DFT results

GGA-PBE predicts that ScFe<sub>6</sub>Ge<sub>6</sub> in P6/mmm (spin polarization neglected) (remark: doubtful) has an average DOS within approximately ±0.4 eV of the Fermi level of 1.403 states/eV per atom.
optB88-vdW gives CoTi<sub>2</sub>O<sub>4</sub> in Fd-3m (same cell size and shape as CoCr<sub>2</sub>O<sub>4</sub>) an average DOS within approximately ±0.4 eV of the Fermi level of 0.673 states/eV per atom, an electron spin polarization in an energy window around E<sub>F</sub> of -58.71 % and a largest local magnetic moment (spin contribution) of 2.089 μ_B.
DFT-LDA predicts that TiMoTe<sub>4</sub> in P2<sub>1</sub>/m (under biaxial strain of +3% in the (001) plane) has an average DOS within approximately ±0.4 eV of the Fermi level of 0.486 states/eV per atom, an energy relative to the unstrained structure of 18.98 meV per atom and a mean biaxial stress (tension positive) of 3.904 GPa.
WC predicts that NbSi<sub>7</sub>C<sub>8</sub> in P3m1 has an average DOS within approximately ±0.4 eV of the Fermi level of 0.129 states/eV per atom.
GGA-PBE predicts that MnFe<sub>5</sub>Se<sub>6</sub> in P-3m1 (under biaxial strain of -1.2% in the (0001) plane) has an average DOS within approximately ±0.4 eV of the Fermi level of 0.961 states/eV per atom, an electron spin polarization in an energy window around E<sub>F</sub> of -0.39 % and a largest local magnetic moment (spin contribution) of 2.595 μ_B.
r²SCAN predicts that RhNi<sub>5</sub>Al<sub>6</sub> in P4/mmm has an average DOS within approximately ±0.4 eV of the Fermi level of 0.391 states/eV per atom.
PBE+rVV10L gives MgAu<sub>4</sub>S<sub>6</sub> in R-3m an average DOS within approximately ±0.4 eV of the Fermi level of 0.424 states/eV per atom.
GGA-PBE gives SnBi2Te4 in Fmmm an average DOS within approximately ±0.4 eV of the Fermi level of 0.456 states/eV per atom and a configurational energy (I-4m2 ordering taken as zero) of 28.07 meV per atom.
GGA-PBE gives MnFePtNi<sub>9</sub> in P4mm (under biaxial strain of +2% in the (110) plane) an average DOS within approximately ±0.4 eV of the Fermi level of 1.152 states/eV per atom, an electron spin polarization in an energy window around E<sub>F</sub> of -44.21 %, a largest local magnetic moment (spin contribution) of 3.429 μ_B, an energy relative to the unstrained structure of 10.52 meV per atom and a mean biaxial stress (tension positive) of 7.068 GPa.
r²SCAN predicts that Co<sub>5</sub>Pd in P-3m1 has an average DOS within approximately ±0.4 eV of the Fermi level of 0.804 states/eV per atom, an electron spin polarization in an energy window around E<sub>F</sub> of -65.42 % and a largest local magnetic moment (spin contribution) of 2.015 μ_B.
GGA-PBE gives WVO<sub>4</sub> in P2/c an average DOS within approximately ±0.4 eV of the Fermi level of 0.514 states/eV per atom and an electron spin polarization in an energy window around E<sub>F</sub> of 68.79 %.
GGA-PBEsol predicts that CuMnSb in I-4m2 (under biaxial strain of +1% in the (001) plane) has an average DOS within approximately ±0.4 eV of the Fermi level of 0.330 states/eV per atom and a largest local magnetic moment (spin contribution) of 4.203 μ_B. In the lab, unstrained CuMnSb (cubic, F-43m) shows an ordered moment of 3.9 μB (for Mn, 4.2 K).